| Compound | System | Method | Remark | ΔE‡ (relative to the separated gas molecule and glass) [eV] | Activation energy E_a from the lowest-energy pre-reaction state at the bond [eV] |
|---|---|---|---|---|---|
| amorphous SiO2 of ordinary density, built by bond switching | reaction Si-O + H2 → Si-H + H-O of one molecule with one Si-O bond, mean over 3 typical bonds | rev-vdW-DF2 on r2SCAN+rVV10 geometries | barely checked against measurements; the glass is a bond-switching model; probably about 0.2 eV too low, to judge by coupled cluster on molecules | 2.62 | 2.61 |